Calculated properties

r2SCAN predicts that a 3C-SiC crystal (F-43m) with 3.0×10²¹ indium atoms per cubic centimeter incorporated on 6.25% of its silicon sites (periodic array of neutral dopants, at the undoped r2SCAN lattice, no spin-orbit coupling) (remark: the same calculation in HSE06 missed its lab check) has a Drude effective mass for an equal density of holes in the rigid bands of the undoped host of 0.734 m_0 and a bare plasma energy for the same number of holes in the rigid bands of the undoped host of 2.38 eV.